First-principles data

According to optB88-vdW//rev-vdW-DF2, the Al(CH3)I2* fragmentation step giving AlI2* + CH3* on an Mo(321) slab (remark: the same calculation in rev-vdW-DF2 missed its lab check; only an estimate, as no saddle converged; a reactant or product has no intact minimum) has an Ea,app (from the gas-phase reactant) of -2.67 eV.
According to rev-vdW-DF2, the reaction Ru(acac)2(CO)2* → Ru(acac)2(CO)* + CO* on Ru(0001) precovered with 1.3 acac per nm² (1.59 nm² cell, acac: acetylacetonate) (remark: this method missed its lab check on clean surfaces' barriers; any barrier to entering the layer is left out) has an Ea,app (from the gas-phase reactant) of -2.46 eV.